First-principles data

C₇H₁₀ClN₃O₃S (P1̄) by r²SCAN+rVV10 => VB1–VB2 splitting 0.49 eV
Ba2HfSe4 (I4/mmm) by r²SCAN+rVV10 => VB1–VB2 splitting 0.03 eV
C₁₇H₁₂F₄O (P1̄) by r²SCAN+rVV10 => VB1–VB2 splitting 0.24 eV
Y₂MgGeO₆ (R3̄) by DFT-r2SCAN => VB1–VB2 splitting 0.20 eV
Na₂Sr₂USe₆ (C2/m) by r²SCAN+rVV10 => VB1–VB2 splitting 0.25 eV
Sr₂BiGaO₅ (Cmc2₁) by DFT-r2SCAN => VB1–VB2 splitting 0.00 eV
Sc₂SeO₆ (P321) by DFT-r2SCAN => VB1–VB2 splitting 0.00 eV
C12H17PS3 (P21) by r²SCAN+rVV10 => VB1–VB2 splitting 0.00 eV
Na2LaYS4 (P2/m) by DFT-r2SCAN => VB1–VB2 splitting 0.00 eV
Bi₃BO₆ (Pnma) by DFT-r2SCAN => VB1–VB2 splitting 0.03 eV
LiN2HO6 (C2/c) by DFT-r2SCAN => VB1–VB2 splitting 0.00 eV
Ba2SrWN4 (Pmn21) by DFT-r2SCAN => VB1–VB2 splitting 0.29 eV
LiPb₂B₅O₁₀ (P2₁/m) by DFT-r2SCAN => VB1–VB2 splitting 0.00 eV
Li₃Zr₄F₁₉ (P1̄) by DFT-r2SCAN => VB1–VB2 splitting 0.00 eV
Fr₂PbO₃ (Cmcm) by DFT-r2SCAN => VB1–VB2 splitting 0.00 eV
Ba₃Hf₂TiO₉ (P3̄m1) by DFT-r2SCAN => VB1–VB2 splitting 0.00 eV